First-principles data

formula	space group	method	elastic modulus C44 [GPa]	Poisson's ratio ν_H in the Hill approximation	longitudinal acoustic velocity (polycrystalline average) [km s⁻¹]	v_t (polycrystal) [km s⁻¹]	Debye temperature Θ_D from the average sound velocity [K]
BaRhAl2	R-3m, no. 166	PET-OMat-S (machine-learned potential)	15.54	0.294	4.419	2.388	272.1